Simulation summary

orthorhombic MgCoPdO4 (Imma, #74)
functional: r2SCAN+U
bulk/shear modulus ratio: 3.03
longitudinal sound velocity: 6.52 km s⁻¹
transverse elastic wave velocity v_t: 3.12 km s⁻¹
Debye-averaged speed of sound: 3.51 km s⁻¹
Debye temperature (Θ_D): 469 K
glass limit of κ_lat: 1.4 W/m·K

monoclinic Sc2PtSn2 (C2/m, #12)
functional: DFT (r2SCAN)
remark: metallic, and in good metals electrons carry most of the heat
bulk/shear modulus ratio: 2.58
longitudinal sound velocity: 4.26 km s⁻¹
transverse elastic wave velocity v_t: 2.15 km s⁻¹
Debye-averaged speed of sound: 2.41 km s⁻¹
Debye temperature (Θ_D): 258 K
glass limit of κ_lat: 0.61 W/m·K

Sr5Ga6 (Cmmm)
functional: DFT (r2SCAN)
remark: metallic, and in good metals electrons carry most of the heat
bulk/shear modulus ratio: 1.61
longitudinal sound velocity: 3.82 km s⁻¹
transverse elastic wave velocity v_t: 2.23 km s⁻¹
Debye-averaged speed of sound: 2.47 km s⁻¹
Debye temperature (Θ_D): 238 K
glass limit of κ_lat: 0.48 W/m·K

monoclinic AgIn5S8 (C2, #5)
functional: r2SCAN+rVV10
bulk/shear modulus ratio: 2.28
longitudinal sound velocity: 3.54 km s⁻¹
transverse elastic wave velocity v_t: 1.86 km s⁻¹
Debye-averaged speed of sound: 2.08 km s⁻¹
Debye temperature (Θ_D): 211 K
glass limit of κ_lat: 0.47 W/m·K

Ni5GaTe2 (I4/mmm)
functional: r2SCAN+rVV10
remark: metallic, and in good metals electrons carry most of the heat
bulk/shear modulus ratio: 1.44
longitudinal sound velocity: 3.42 km s⁻¹
transverse elastic wave velocity v_t: 2.06 km s⁻¹
Debye-averaged speed of sound: 2.27 km s⁻¹
Debye temperature (Θ_D): 268 K
glass limit of κ_lat: 0.66 W/m·K

orthorhombic HfMo3 (Immm, #71)
functional: DFT (r2SCAN)
remark: metallic, and in good metals electrons carry most of the heat
bulk/shear modulus ratio: 2.55
longitudinal sound velocity: 5.32 km s⁻¹
transverse elastic wave velocity v_t: 2.70 km s⁻¹
Debye-averaged speed of sound: 3.02 km s⁻¹
Debye temperature (Θ_D): 352 K
glass limit of κ_lat: 0.91 W/m·K

Y8Si3PTe4 (R-3m)
functional: r2SCAN+rVV10
remark: metallic, and in good metals electrons carry most of the heat
bulk/shear modulus ratio: 1.50
longitudinal sound velocity: 5.04 km s⁻¹
transverse elastic wave velocity v_t: 3.00 km s⁻¹
Debye-averaged speed of sound: 3.32 km s⁻¹
Debye temperature (Θ_D): 330 K
glass limit of κ_lat: 0.68 W/m·K

Cr2Mn3C2 (C2/c)
functional: DFT (r2SCAN)
remark: metallic, and in good metals electrons carry most of the heat
bulk/shear modulus ratio: 1.58
longitudinal sound velocity: 6.29 km s⁻¹
transverse elastic wave velocity v_t: 3.69 km s⁻¹
Debye-averaged speed of sound: 4.09 km s⁻¹
Debye temperature (Θ_D): 561 K
glass limit of κ_lat: 1.6 W/m·K